First-principles data

tetragonal Bi$_2$OS$_2$ (space group P4/nmm) by rev-vdW-DF2 => exfoliation energy per unit area 36.0 meV/Å²
orthorhombic Te$_2$SO$_7$ (space group Pmn2$_1$) by r²SCAN+rVV10 => exfoliation energy per unit area 45.6 meV/Å²